Simulation summary

## film of Co2FeAl(110) on ScGe2(010)
r2SCAN+rVV10 results
work of separation: 3.51 J/m²
shortest distance across: 2.38 Å
contact potential: -0.26 eV